β-Si3N4(0001) with 6.0 F and 6.0 NH per nm², recoil ejection of H from the surface, single trajectory, H bonded to 1 surface N atom and 0.45 Å lower than the highest atom, given 5.455 eV of kinetic energy along the outward normal, 1.50 nm² supercell, T = 0 K by r2SCAN molecular dynamics => kinetic energy of the H along the normal (at 1.8 fs) 3.29 eV, kinetic energy of the H along the normal (at 4.46 fs) 1.01 eV, kinetic energy of the H along the normal (at 10.15 fs) 0.26 eV, kinetic energy of the H along the normal (at 16.85 fs) 0.22 eV, kinetic energy of the H along the normal (at 24.91 fs) 0.22 eV, kinetic energy of the H along the normal (at 33.11 fs) 0.22 eV